IrAl in Pm-3m, Pd on Ir's site | RPBE on r2SCAN geometries (remark: not checked against measurements) | dissolution energy of Pd with elemental bulk Pd and Ir as reference states: 0.41 eV
N2H4* dissociation to NH2NH* and H* on Rh(211) with 1.7 preadsorbed methylcyclopentadienyl groups per nm², slab cell with a surface area of 1.78 nm² | rev-vdW-DF2 (remark: not checked against measurements; the layer has a lower arrangement that the search missed) | energy of reaction with all species adsorbed separately: -0.44 eV
amorphous ternary oxide containing gallium and zinc in a mole ratio of 5 to 1, O atom (neighbours Ga at 1.83 Å (which has 4 O), Ga at 1.91 Å (4 O), Zn at 2.00 Å (5 O); 2.59 Å from the defect) at an O vacancy (charge 0; the missing O was bonded to 3 Ga; nearest metals Ga at 1.5 Å, Ga at 1.8 Å, Ga at 2.4 Å, Zn at 3.2 Å and Ga at 3.5 Å), 1 eV broadening, energies calibrated against the measured ZnO peak | LAK with a full core hole on r2SCAN geometries (remark: not checked against measurements; a learned potential made the glass) | peak absorption cross section at the oxygen K edge (1st peak out of 5): 0.99 Mb | O K-edge absorption cross section at the 2nd of 5 peaks: 0.86 Mb | O K-edge XANES peak cross-section (peak 3 of 5): 0.44 Mb | maximum cross-section of the 4th of 5 peaks in the O K-edge absorption spectrum: 0.49 Mb | maximum cross-section of the 5th of 5 peaks in the O K-edge absorption spectrum: 0.41 Mb
single Co adatom on Cr-substituted Mo(110) (Cr in 1/4 of the top layer) | transition-state theory on r2SCAN+rVV10 with PBEsol's prefactor (remark: not checked against measurements; functionals disagree on its spin; the added element's arrangement is assumed) | hopping rate per path in the easiest direction at 25 °C: 410000 s⁻¹ | hopping rate per path in the easiest direction at 100 °C: 9.2e+06 s⁻¹ | hopping rate per path in the easiest direction at 250 °C: 3.2e+08 s⁻¹ | hopping rate per path in the easiest direction at 400 °C: 2.3e+09 s⁻¹
bixbyite indium oxide in Ia-3, no. 206, oxygen–indium divacancy, In site with 6 O ligands, mean bond length 2.19 Å, net spin moment 1 μB when the charge is +2 and 0 μB when it is +1 | DD-r2SCAN (remark: one charge is never the lowest (negative U)) | (2+/+) double donor level above the valence band: 2.07 eV | (2+/+) double donor level below the conduction band: 1.45 eV
bare monoclinic HfO2(001), surface Hf atom (bonded to 4 O and 2 H, and to Si of the adsorbate; 0.8 Å below the adsorbate-free surface's top heavy atom) beside intact adsorbed Si2H6, coverage 0.95 per nm² | HSE06 ΔSCF on r2SCAN+rVV10 geometries (remark: its lab check passed, but had no case like this; the surface is metastable, as it has a lower form; its calibration, in a metal, may not carry over; at best metastable, as a reacted form is lower; a bond of the surface opens; less sure for a transition metal in a compound) | EB(Hf 4f7/2) (adsorbate-free surface E_vac = 0, calibrated to one experimental line): 21.92 eV
amorphous In-Ga-Zn oxide (In:Ga:Zn = 2:1:2), random atom, defect-free | LAK ΔSCF on r2SCAN geometries (remark: not checked against measurements; a learned potential made the glass) | average O 1s binding energy shift of 56 sites with respect to the O average in the defect-free film: -0.05 eV | lowest O 1s core-level shift among 56 sites, relative to the mean O 1s binding energy of the defect-free film: -0.76 eV | O 1s chemical shift with respect to the average O 1s binding energy in the defect-free film, highest of 56 sites: 0.82 eV | 1σ spread of the O 1s core-level binding-energy shift over 56 sites: 0.39 eV | average O 1s binding energy of the 5 sites bonded to 2 Ga and 1 Zn minus the average for O in the defect-free film: 0.29 eV
In at the coincidence interface of Ru(0001) with β-Si3N4(0001), one solute atom per 1.58 nm², matched at 25:3 surface cells, rotated by 30°, Si3N4 strained by 2.6% and 2.6% | r2SCAN meta-GGA (remark: this method missed its lab check; an idealized interface, with no sites tried inside the Si3N4; may not be fully relaxed; the fracture surfaces are metastable; includes a transfer of charge that parted faces wouldn't have) | Rice-Wang strengthening energy per solute atom (positive = strengthening, negative = embrittling), solute remaining on the Si3N4 surface: 0.11 eV | areal change in work of separation caused by the solute (negative if embrittling), solute on the Si3N4 fracture surface: 0.01 J/m^2
molybdenum disilicide in I4/mmm, no. 139, Rh-on-Si substitution, chemical potentials bounded by the elemental phases or spontaneous vacancy formation, competing compounds not considered | PBEsol on r2SCAN geometries (remark: not checked against measurements; may not be converged with the cell's size) | Rh impurity formation energy in the Mo-rich limit, referenced to bulk Rh: 1.79 eV | Rh impurity formation energy in the Si-rich limit, referenced to bulk Rh: 2.69 eV
ordered Hf0.5Zr0.5O2 in Pc, no. 7, Co-on-Hf substitution, polar orthorhombic phase, Hf and Zr in alternate (001) planes, charge -1, spin 2, about C1 symmetry, nucleus: Co with 6 O at 1.86 to 2.22 Å, part of the defect and with the most spin | HSE06 hybrid DFT (remark: transition-metal guests' couplings missed their lab check; the orbital term is left out, and may be large) | isotropic HFC a_iso for cobalt-59: -162 MHz | axial part (A∥ − A_iso)/2 of the ⁵⁹Co hyperfine coupling: 47.0 MHz
TaN(100) (cubic, clean, distorted), S atom (bonded to H and C, and to Ta of the surface) of intact adsorbed MeSH, surface concentration Γ = 0.65 nm⁻² | r2SCAN ΔSCF on r2SCAN+rVV10 geometries (remark: its lab check passed, but had no case like this; the thin slab distorts; the surface is metastable, as it has a lower form; the slab is probably too thin, so it may be 0.4 eV off) | BE(S 2p3/2) relative to the Fermi edge with single-line experimental calibration: 164.41 eV
bare GaP(110), etch step *Ga + *PH2 + HCl(g) → *Ga-Cl + PH3(g) (HCl turning PH2 into PH3; once the site has reacted with 2 HCl), 1.25 nm² cell | transition-state theory on HSE06-D3(BJ)//r2SCAN+rVV10 (remark: not checked against measurements; a lower path may exist; the products lie above the transition state; the saddle may be that of another motion; this method's largest rise lies between other states) | log10 of the rate in s⁻¹ at which a free site reacts over the barrier with the gas at 1 Torr, 25 °C: -3.5 | log10 of the rate in s⁻¹ at which a free site reacts over the barrier with the gas at 1 Torr, 250 °C: -0.7 | log10 of the rate in s⁻¹ at which a free site reacts over the barrier with the gas at 1 Torr, 600 °C: 0.9
hydrogenated amorphous silicon, with 10% H (modelled as H12Si108), reaction Si-H + CH3OH → Si-OCH3 + H2 of one molecule with one Si-H bond, at one 1.5 Å bond picked for a low transition state, with the attacked Si bonded to H at 1.50, Si at 2.32, Si at 2.36 and Si at 2.37 Å, and the leaving H to 1 Si, at the transition state | r2SCAN+rVV10 (remark: a learned potential made the glass) | imaginary wavenumber ν̃‡ with the spectator glass atoms fixed: 1129 cm-1 | leaving-group distance d(Si–H_lg) at the attacked Si: 1.85 Å | Si(attacked)–O(molecule) distance: 1.85 Å | separation of the migrating hydrogen from the molecule-derived oxygen: 1.16 Å | H(leaving)–H(transferred) distance: 1.08 Å
rhombohedral LaAlO3 in R-3c, vacancy of Al, net spin 2 μB at charge +1 and 1 μB at charge 0, in a metastable form at charge 0 | HSE06 hybrid DFT (remark: the same atoms are lower as another defect; the carrier changes its orbital on the way; from an extrapolated curve; such barriers missed their lab check, and real ones can be far lower) | classical activation energy for electron capture at charge +1, from the CC diagram: 1.72 eV | Eb,p (classical, CC diagram, q = 0 before capture): 0.04 eV
In vacancy near the pseudomorphic In0.5Ga0.5As/InP(001) interface, 5.1 Å inside the In0.5Ga0.5As layer from interface no. 1, 4-fold As coordination | HSE06 hybrid DFT (remark: one site in one model; this method missed its lab check) | Fermi contact coupling of 75As at the atom carrying the most spin, charge state -2: 307.8 MHz
the reaction Co(Cp)* → Co(cyclo[CCHCHCHCH])* + H* on Co(0001) | harmonic transition-state theory on rev-vdW-DF2 (remark: this method missed its lab check on barriers; an adsorbate's ring lies on the surface, and has nearly left its metal) | log₁₀(k_−1/s⁻¹), reverse step, per site with θ = 1 for each reacting adsorbate, T = 300 °C: 5.6
amorphous Si36F8O68 representing fluorosilicate glass (SiOF) with 7 at.% F, one Xe atom, at one cell's bottleneck, in a ring of 10 Si and 10 O atoms, centred 1.55 Å from the nearest atom of the undisturbed glass, closest contact Xe to F 2.80 Å | r2SCAN+rVV10 (remark: not checked against measurements; the glass is a bond-switching model) | permeation barrier (highest point on the lowest-barrier path through the glass, relative to the free gas): 2.12 eV | migration barrier from the lowest-energy site to the highest saddle point on the most favorable path through the glass: 2.39 eV | zero-point contribution to the permeation barrier: 0.01 eV
solid Ru(C9H5F3N3)2(CO)2 (C9H5F3N3 has SMILES FC(F)(F)c1cc(-c2ccccn2)[n-]n1), molecular crystal, space group Pbca, 8 formula units per primitive cell | rev-vdW-DF2 (remark: this method missed its lab check on differences between like compounds; this functional's sublimation energies depend on the pseudopotentials) | sublimation energy at 0 K without ZPE: 170.4 kJ/mol | enthalpy of sublimation at 298 K, estimated as the static sublimation energy minus 2RT: 165.4 kJ/mol | intermolecular cohesive energy (molecules fixed in their crystal conformation): 179.4 kJ/mol | energy change on relaxing an isolated molecule from its crystal geometry: -9.0 kJ/mol
alpha-alumina, Se-on-O substitution, charge +1, spin 1/2, about C2 symmetry, nucleus: Se with 4 Al at 2.18 to 2.33 Å, part of the defect and with the most spin | DD-PBE0 on HSE06 geometries (remark: this charge is never the stable one; the isotropic part lacks core polarization) | A_iso(⁷⁷Se): 23.6 MHz | axial part b of the ⁷⁷Se hyperfine interaction (A∥ = a_iso + 2b): 396 MHz
ZrCp(NMe2)3 adsorbed on bare In0.5Ga0.5As(110), molecular adsorption, coverage 0.51 nm⁻² | rev-vdW-DF2//r2SCAN+rVV10 (remark: the same calculation in r2SCAN+rVV10 missed its lab check; the alloy is an ordered stand-in) | adsorption energy, defined as E(adsorbate/surface) − E(surface) − E(free adsorbate): -1.19 eV
CH2CHNH2_ads → CHCHNH2_ads + H_ads on aluminum-terminated Ni2Al3(10-11) | rev-vdW-DF2 (remark: this method missed its lab check; a much lower path may exist) | Ea from the adsorbed reactant: 1.56 eV | Ea,app (from the gas-phase reactant): -0.73 eV
hexagonal gallium nitride, Mg-on-Ga substitution paired with a F-on-N substitution, charge 0, spin 1/2, about C1 symmetry, nucleus: Ga with 3 N at 1.95 to 1.96 Å, with the most spin | DD-PBE0 on HSE06 geometries (remark: this charge is never the stable one; the isotropic part lacks core polarization) | ⁶⁹Ga isotropic hyperfine coupling: 2005 MHz | axial hyperfine coupling constant b of ⁶⁹Ga (with A∥ = a + 2b): 89.5 MHz
rock salt GaN with Ca on 8.33% of the cation sites and Sn on 8.33% of the cation sites, stress-free, one quasi-random Ga40Ca4Sn4N48 cell | r2SCAN+rVV10 | N effective coordination number: 5.5 | d_mean(N), bond length: 2.127 Å
m-zirconia, Ni-on-Zr substitution, overall spin moment 1 μB when the defect charge is -1, 2 μB when it is -2 | HISS (remark: the host also self-traps holes; such barriers missed their lab check, and real ones can be far lower) | Eb,p (classical, CC diagram, q = -2 before capture): 0.08 eV | non-radiative hole-capture barrier by Marcus theory, starting from charge state -2: 0.02 eV